First-principles data

- hexagonal ordered Ba0.5Sr0.5Pt4B (P6/mmm): r2SCAN width of the hyperbolic region 0.00 eV, mean imaginary dielectric constant ε₂ due to interband transitions at wavelengths of 800 to 2500 nm 33
- monoclinic Sn2In2Mg3 (C2/m): r2SCAN width of the hyperbolic region 0.00 eV, mean imaginary dielectric constant ε₂ due to interband transitions at wavelengths of 800 to 2500 nm 31
- Pt2CdSi (Pmmn): r2SCAN width of the hyperbolic region 0.00 eV, mean imaginary dielectric constant ε₂ due to interband transitions at wavelengths of 800 to 2500 nm 23
- orthorhombic TlYb2 (Pnma): r2SCAN width of the hyperbolic region 0.00 eV, mean imaginary dielectric constant ε₂ due to interband transitions at wavelengths of 800 to 2500 nm 31
- tetragonal CuPt4Y2Ge3 (P-4m2): r2SCAN width of the hyperbolic region 0.00 eV, mean imaginary dielectric constant ε₂ due to interband transitions at wavelengths of 800 to 2500 nm 32
- monoclinic Al5Ni2 (C2/c): r2SCAN width of the hyperbolic region 0.00 eV, mean imaginary dielectric constant ε₂ due to interband transitions at wavelengths of 800 to 2500 nm 43
- orthorhombic TaZr3 (Pmmn): r2SCAN width of the hyperbolic region 0.00 eV, mean imaginary dielectric constant ε₂ due to interband transitions at wavelengths of 800 to 2500 nm 55
- hexagonal Ni4LaSrSi2 (P-6m2): r2SCAN width of the hyperbolic region 0.25 eV, mean imaginary dielectric constant ε₂ due to interband transitions at wavelengths of 800 to 2500 nm 19
- tetragonal Pd5Sc4La (P4/mmm): r2SCAN width of the hyperbolic region 0.00 eV, mean imaginary dielectric constant ε₂ due to interband transitions at wavelengths of 800 to 2500 nm 32
- tetragonal Ga2Zn2Ca (I4/mmm): r2SCAN width of the hyperbolic region 0.00 eV, mean imaginary dielectric constant ε₂ due to interband transitions at wavelengths of 800 to 2500 nm 18
- Ca3Pd3Ga8 (Immm): r2SCAN width of the hyperbolic region 0.00 eV, mean imaginary dielectric constant ε₂ due to interband transitions at wavelengths of 800 to 2500 nm 33
- Y2Ni3Ge (R-3m): r2SCAN width of the hyperbolic region 0.00 eV, mean imaginary dielectric constant ε₂ due to interband transitions at wavelengths of 800 to 2500 nm 41